First-principles data

| Compound | Symmetry | Method | Theoretical band gap [eV] |
|---|---|---|---|
| Ba2Ca3Sb3 | P6_3/mcm, No. 193 | PBE | 0.00 |
| AgBe2AlTe4 | I-4, No. 82 | r2SCAN+rVV10 | 1.96 |
| UTa5Si3 | Fmmm, No. 69 | PBE | 0.00 |
| Rb2Li2SiO4 | P-1, No. 2 | HSE06 | 5.73 |
| Ba(OH)2·3H2O | Pm, No. 6 | HSE06 | 6.69 |
| Li3Cu3V2O8 | Pm, No. 6 | DD-r2SCANH with spin-orbit coupling | 2.55 |
| Sr2CdF6 | P-62m, No. 189 | HSE06 | 7.25 |
| LiScSi | F-43m, No. 216 | PBE | 0.66 |